Relaxed structures from a DFT study of interstitial H near the interface of amorphous Al2O3 on ZnO(11-20)

They can include metastable forms and reference structures, such as a clean host or a free molecule. Learned potentials proposed many of the starting structures, and made any amorphous part.

A periodic cell (Al100HO278Zn128, charge -1), relaxed in HSE06:
507
Lattice="11.2082 10.4233 0 -11.2082 10.4233 0 0 0 24.4161" pbc="T T T"
Zn -3.756 13.15 0.189
Zn 7.557 13.116 0.224
Zn 3.921 5.251 0.408
O -7.268 7.116 0.517
O 7.479 9.923 0.537
Zn 9.489 10.142 0.544
O -1.598 1.687 0.563
Zn 7.51 7.822 0.639
O -3.643 9.958 0.636
Zn -1.663 10.217 0.598
O -1.553 12.176 0.562
Zn 3.822 15.538 0.619
Zn 1.882 2.621 0.745
O -3.637 4.587 0.719
O 1.887 4.633 0.712
O -3.681 15.031 0.694
O 1.847 15.023 0.739
O -1.727 7.281 0.84
O 3.786 7.531 0.81
O -9.253 9.721 0.807
O 1.901 9.976 0.811
Zn 1.854 13.012 0.799
O -1.794 17.694 0.772
Zn 1.963 18.254 0.76
Zn -1.884 5.242 0.923
Zn -3.573 7.884 0.851
Zn 1.889 8.053 0.851
Zn -7.502 10.349 0.949
O -7.464 12.328 0.867
O 3.776 12.512 0.854
Zn -1.918 15.665 0.876
Zn 3.713 10.468 0.963
Zn -0.87 2.506 2.219
O 4.677 4.675 2.192
O -4.534 12.503 2.189
O 6.729 12.497 2.202
Zn -0.908 12.96 2.246
Zn -4.619 15.639 2.228
Zn -4.566 5.162 2.266
O 6.658 7.221 2.304
Zn -6.384 7.759 2.27
O 10.348 9.758 2.306
Zn -10.206 10.395 2.317
Zn 6.731 10.542 2.262
Zn -4.508 10.552 2.301
Zn -6.384 13.126 2.329
O -0.843 14.957 2.341
O 4.726 15.054 2.3
O 1.03 1.964 2.353
O -0.79 4.513 2.36
Zn 1.059 5.241 2.427
O -4.53 7.163 2.381
Zn 4.817 7.9 2.392
O -6.339 9.743 2.361
O -0.856 9.795 2.368
O 4.861 9.899 2.41
Zn 0.991 10.459 2.413
O 0.999 12.447 2.417
Zn 4.881 13.076 2.405
O 1.076 17.58 2.427
Zn -0.783 18.222 2.369
O 1.065 7.202 2.478
Zn -0.775 7.837 2.457
Zn 1.006 15.627 2.45
Zn -3.637 13.057 3.839
O -1.723 1.96 3.917
O -3.615 4.584 3.938
Zn 3.868 5.239 3.897
O -7.324 7.195 3.918
Zn 7.608 7.811 3.917
O -3.622 9.795 3.915
O 7.605 9.798 3.887
Zn 9.475 10.402 3.939
O -7.314 12.405 3.93
O -1.767 12.405 3.932
Zn 7.62 13.033 3.859
O -3.659 15.034 3.899
Zn 2.008 2.576 3.95
O 2.014 4.562 3.988
Zn -1.738 5.162 3.985
O -1.746 7.15 4.023
O 3.894 7.214 3.999
Zn -3.609 7.809 3.984
Zn 2.032 7.844 4.046
O -9.199 9.81 3.964
O 2.01 9.824 4.012
Zn -7.32 10.417 3.951
Zn -1.763 10.425 3.984
Zn 3.881 10.451 4.018
O 3.884 12.433 3.982
Zn 2.005 13.022 4.007
O 2 14.998 4.007
Zn -1.779 15.597 3.974
Zn 3.862 15.639 3.962
O -1.736 17.579 3.975
Zn 2.018 18.259 3.998
Zn -0.776 2.567 5.536
O 4.801 4.585 5.535
Zn 6.712 10.403 5.535
O -4.511 12.394 5.515
O 6.714 12.388 5.524
Zn -6.382 13.025 5.545
Zn -0.8 12.999 5.545
Zn -4.534 15.63 5.539
O 1.099 1.96 5.594
O -0.775 4.549 5.593
Zn -4.515 5.196 5.556
Zn 1.093 5.182 5.615
O -4.525 7.176 5.613
O 6.707 7.188 5.577
Zn -6.39 7.801 5.553
Zn -0.782 7.785 5.612
Zn 4.84 7.809 5.608
O -6.387 9.779 5.563
O -0.8 9.771 5.592
O 4.839 9.788 5.599
O 10.419 9.772 5.567
Zn -10.127 10.402 5.585
Zn -4.519 10.411 5.555
Zn 1.067 10.404 5.629
O 1.074 12.385 5.625
Zn 4.85 13.025 5.588
O -0.798 14.98 5.575
O 4.816 15.006 5.573
Zn 1.068 15.618 5.625
O 1.091 17.598 5.619
Zn -0.786 18.212 5.573
O 1.09 7.167 5.652
Zn -3.563 12.986 7.134
Zn 7.665 12.981 7.142
O -3.579 14.969 7.141
O -1.673 1.932 7.187
Zn 2.042 2.571 7.213
O -3.564 4.54 7.158
O 2.033 4.551 7.233
Zn -1.69 5.153 7.23
Zn 3.9 5.176 7.186
O -1.702 7.138 7.234
O -7.304 7.164 7.191
O 3.913 7.157 7.224
Zn -3.567 7.778 7.22
Zn 7.65 7.78 7.199
O -9.183 9.768 7.201
O -3.573 9.757 7.165
O 2.032 9.76 7.224
O 7.65 9.758 7.154
Zn -7.312 10.397 7.179
Zn -1.705 10.373 7.243
Zn 3.901 10.396 7.207
Zn 9.519 10.372 7.223
O -7.291 12.38 7.174
O -1.693 12.355 7.194
O 3.912 12.379 7.198
Zn 2.039 12.996 7.23
O 2.026 14.976 7.227
Zn -1.705 15.581 7.221
Zn 3.892 15.608 7.202
O -1.693 17.564 7.204
Zn 2.034 18.211 7.232
Zn 2.042 7.777 7.26
Zn -0.729 2.523 8.808
O -0.749 4.506 8.844
O 4.841 4.546 8.815
Zn -4.493 5.16 8.768
O 6.738 7.14 8.848
Zn -0.737 7.747 8.83
Zn -6.351 7.778 8.802
Zn 4.869 7.773 8.827
O 4.865 9.749 8.794
O -6.36 9.754 8.778
Zn -10.106 10.384 8.831
Zn -4.482 10.357 8.807
Zn 1.102 10.376 8.848
Zn 6.743 10.355 8.797
O -4.459 12.341 8.779
O 6.757 12.341 8.782
Zn -0.737 12.944 8.809
Zn -6.324 12.987 8.776
Zn 4.894 12.988 8.792
O -0.757 14.926 8.829
O 4.841 14.971 8.818
Zn -4.494 15.584 8.763
Zn -0.738 18.179 8.803
O 1.156 1.944 8.868
Zn 1.121 5.131 8.882
O -4.483 7.14 8.866
O 1.133 7.12 8.897
O -0.759 9.728 8.86
O 10.452 9.734 8.851
O 1.145 12.359 8.877
Zn 1.108 15.562 8.87
O 1.132 17.548 8.869
O -3.545 4.496 10.338
O -3.544 14.912 10.33
O -1.61 1.836 10.439
O -7.249 7.128 10.432
O -1.651 7.074 10.436
O -9.172 9.725 10.413
O -3.522 9.686 10.381
O 2.054 9.716 10.417
O 7.7 9.687 10.372
Zn -7.315 10.38 10.382
Zn 3.91 10.378 10.393
O -1.618 12.255 10.444
O -7.216 12.366 10.403
O 3.996 12.365 10.413
Zn -3.479 12.932 10.367
Zn 7.737 12.935 10.371
Zn 3.916 15.571 10.446
O -1.646 17.49 10.401
Zn 2.117 2.539 10.499
O 2.052 4.535 10.513
Zn -1.666 5.078 10.501
Zn 3.926 5.138 10.455
O 3.971 7.119 10.454
Zn -3.516 7.719 10.474
Zn 2.103 7.749 10.481
Zn 7.7 7.719 10.466
Zn 2.123 12.96 10.492
O 2.047 14.954 10.489
Zn -1.668 15.5 10.49
Zn 2.092 18.184 10.458
Zn -1.643 10.258 10.562
Zn 9.577 10.261 10.566
O -6.297 9.739 11.937
O 4.937 9.73 11.942
Zn -0.568 2.376 12.023
Zn -4.413 5.091 12.015
O -4.401 12.26 12.035
O 6.804 12.271 12.037
Zn -0.564 12.788 12.014
Zn -4.392 15.511 12.016
O -0.673 4.358 12.086
Zn -0.729 7.611 12.088
Zn -6.341 7.749 12.078
Zn 4.904 7.736 12.089
Zn -4.407 10.225 12.086
Zn 6.825 10.234 12.075
Zn -6.311 12.917 12.073
Zn 4.898 12.932 12.085
O -0.673 14.762 12.072
O -6.302 14.941 12.121
O 4.886 14.957 12.107
Zn -0.731 18.032 12.053
O 1.317 1.792 12.162
Zn 1.172 5.089 12.248
O 6.765 7.069 12.222
O 1.235 7.161 12.249
O -0.682 9.596 12.215
Zn -10.027 10.243 12.165
Zn 1.208 10.239 12.161
O 1.318 12.212 12.154
Zn 1.162 15.514 12.21
O 1.225 17.569 12.21
O -0.697 20.001 12.227
O -4.475 7.078 12.251
O -3.191 4.151 13.134
O -3.183 14.551 13.139
O -1.971 6.516 13.213
O -3.131 9.267 13.203
O 8.059 9.261 13.207
O -8.554 9.402 13.219
O 2.678 9.412 13.222
O -1.947 16.928 13.172
O 2.479 4.176 13.439
O 3.765 6.782 13.422
O -7.46 12.037 13.382
O -1.892 11.954 13.418
O 3.74 12.031 13.376
O 9.32 12.002 13.397
Al -3.436 12.867 13.421
Al 7.772 12.89 13.418
O 2.457 14.607 13.413
O 3.737 17.218 13.407
Al -7.072 10.323 13.529
Al 4.164 10.327 13.517
Al -1.539 4.828 13.648
Al 4.017 5.031 13.633
Al 7.895 7.548 13.589
Al -3.34 7.564 13.584
Al 2.306 7.761 13.592
Al -1.525 15.244 13.639
Al 3.995 15.469 13.626
Al 2.256 18.173 13.578
Al 2.193 2.383 13.795
Al 2.194 12.815 13.776
Al -1.606 9.939 13.911
Al 9.567 9.9 13.967
O 0.237 5.557 14.347
O 0.583 2.871 14.38
O 0.579 13.299 14.36
O 0.208 15.993 14.351
O -5.669 9.981 14.454
O 5.539 10.01 14.48
O -0.118 0.253 14.589
O -0.097 10.684 14.61
Al -0.82 1.951 14.839
O -1.253 8.343 14.844
O -4.429 12.409 14.793
Al -0.803 12.365 14.839
O 6.787 12.453 14.798
O 4.944 14.647 14.85
O -6.263 14.677 14.905
O -1.413 18.728 14.934
O -1.674 3.732 15.085
O 1.376 8.125 15.097
O -1.673 14.127 15.073
O 1.286 18.549 15.054
Al -0.045 7.074 15.156
Al 1.323 14.794 15.243
Al -0.159 17.51 15.167
Al 1.311 4.356 15.29
O 7.471 7.183 15.257
O -3.666 7.339 15.333
Al -4.406 10.673 15.378
Al 6.811 10.729 15.368
O -2.635 10.408 15.527
O 8.576 10.499 15.496
O -8.748 10.835 15.629
O 2.776 5.564 15.737
Al -10.184 9.88 15.667
Al 1.001 9.859 15.714
O 2.433 10.799 15.721
O 2.547 13.404 15.743
O 2.795 15.972 15.665
O 2.528 3.004 15.795
Al -5.095 13.598 15.929
Al 6.177 13.663 15.941
O -4.313 4.87 16.244
Al 3.805 14.564 16.246
Al 3.784 4.167 16.317
O -6.221 7.68 16.326
O 4.982 7.701 16.341
Al -2.21 7.804 16.283
Al -4.867 6.532 16.419
O -4.349 15.203 16.424
Al -2.395 18.044 16.445
Al 6.306 6.487 16.461
O -1.017 1.854 16.607
O -1.032 12.254 16.608
O -0.873 6.672 16.652
Al -1.137 14.016 16.744
O -0.938 16.997 16.663
Al -1.184 3.604 16.776
Al -8.039 11.923 16.844
O 0.439 14.799 16.838
O 0.399 4.412 16.868
Al 3.184 11.932 16.851
O -6.561 13.092 16.924
O 4.671 13.11 16.929
Al 3.48 6.771 17.003
O -4.869 10.386 17.05
Al 3.481 17.141 16.979
O 6.38 10.502 17.051
Al -1.725 10.626 17.09
Al 9.524 10.629 17.059
O -0.092 9.745 17.217
O 0.014 20.244 17.172
O -3.987 12.942 17.311
O 7.289 13.19 17.337
O 4.589 5.403 17.519
O 4.559 15.764 17.47
Al -6.175 9.088 17.616
Al 5.074 9.14 17.623
O -2.472 8.793 17.687
O 8.963 8.919 17.678
O 1.78 17.216 17.691
O 1.78 6.848 17.754
O 7.437 6.987 17.752
O -7.28 10.449 17.803
O 3.967 10.505 17.841
Al -3.744 4.577 17.9
Al -3.746 14.572 17.923
Al 0.238 5.926 17.993
O -3.977 6.591 17.986
Al 0.24 16.326 17.954
O -1.975 4.441 18.145
O -2.018 14.731 18.11
Al 7.054 11.703 18.21
Al -4.203 11.51 18.276
O -7.307 7.863 18.42
O 3.929 7.931 18.439
O -9.019 12.01 18.436
O 2.175 12.049 18.43
O -2.512 11.129 18.637
O 8.703 11.203 18.599
Al 7.733 8.345 18.847
Al -0.101 19.466 18.776
O 2.824 4.142 18.873
Al -3.59 8.081 18.87
Al -0.07 9.044 18.87
O 2.802 14.586 18.912
Al 4.541 14.893 19.033
Al 1.382 3.031 19.137
Al 4.535 4.521 19.085
O -0.477 7.319 19.135
O -5.034 9.105 19.144
O 6.21 9.216 19.136
Al 1.335 13.485 19.126
O -0.409 17.724 19.083
Al 2.361 18.049 19.137
Al 2.412 7.69 19.173
Al -8.362 10.521 19.168
Al 2.867 10.592 19.188
O -4.924 14.517 19.237
O 6.308 14.63 19.226
O -9.559 9.217 19.269
O 1.667 9.276 19.308
O 0.362 15.148 19.344
O -0.293 2.401 19.375
O 0.452 4.756 19.413
O -0.324 12.791 19.414
Al -1.188 3.958 19.738
Al -1.238 14.354 19.724
O 6.304 11.964 19.887
O -4.908 11.833 19.963
O 10.434 9.967 20.128
Al -1.519 11.674 20.105
Al 9.72 11.691 20.066
O -0.8 9.946 20.206
O -2.516 2.798 20.298
O -2.585 13.198 20.288
O 8.381 7.931 20.412
Al 5.749 10.336 20.442
O 2.237 6.672 20.506
O -3.033 7.705 20.488
Al -5.481 10.196 20.485
Al 7.021 13.581 20.495
O 2.212 17.023 20.479
Al -1.373 6.971 20.65
O -7.28 10.226 20.631
Al -4.255 13.527 20.588
Al -1.329 17.39 20.577
Al 2.326 4.821 20.686
O 3.943 10.363 20.657
Al 2.416 15.206 20.702
O 4.203 4.749 20.807
O 4.257 15.101 20.794
O -1.753 15.672 20.835
O 1.827 3.015 20.901
O -1.675 5.24 20.9
O 1.781 13.48 20.886
H 6.033 7.023 21.177
O -0.127 18.05 21.731
O -4.275 4.369 21.81
O -0.154 7.667 21.775
O 6.729 9.784 21.794
O -4.385 14.813 21.831
O -1.077 1.13 21.939
Al 7.196 7.874 21.905
O -4.556 9.568 21.851
Al -0.332 20.303 21.898
Al -0.319 9.931 21.97
O -9.828 10.5 21.964
O 1.375 10.63 22.028
O -1.1 11.59 21.977
O -5.732 6.797 22.135
Al 1.636 7.128 22.147
Al -4.091 7.73 22.109
Al 5.337 15.461 22.12
Al 1.613 17.476 22.134
Al 1.663 1.877 22.187
Al 1.64 12.415 22.217
Al 5.17 4.938 22.268
O 1.728 5.291 22.328
Al -8.079 10.015 22.31
Al 3.143 10.157 22.339
Al -2.594 15.39 22.437
O 1.87 15.67 22.374
Al -2.489 4.934 22.492
O -8.257 8.199 22.529
O 2.894 8.364 22.546
O -7.918 11.826 22.707
O 3.292 12.03 22.732
O -2.704 17.244 22.688
O -2.695 6.777 22.768
O -2.346 3.305 23.105
O -2.455 13.741 23.06
O 4.525 6.232 23.191
Al -1.07 2.197 23.356
Al -6.619 7.854 23.409
O -1.044 9.234 23.45
Al -1.124 12.71 23.352
O -1.055 19.618 23.39
O 0.695 2.581 23.506
Al 6.329 10.139 23.541
O 0.643 13.231 23.483
O -6.556 14.215 23.51
O 4.662 14.571 23.512
O -0.923 15.725 23.538
Al -0.997 17.764 23.5
O -0.88 5.347 23.608
Al -0.975 7.382 23.556
Al 4.427 7.919 23.584
O 6.294 8.153 23.553
O -6.679 9.721 23.575
O 4.503 9.853 23.604
Al -4.822 10.042 23.634
O 6.138 11.991 23.639
O -5.036 11.84 23.652
Al -6.658 12.536 23.702
Al 4.567 12.798 23.692
Al 0.827 15.449 23.741
Al 0.866 5.202 23.802
O -4.802 8.159 23.817
O 0.89 7.051 23.932
O 0.853 17.363 23.887
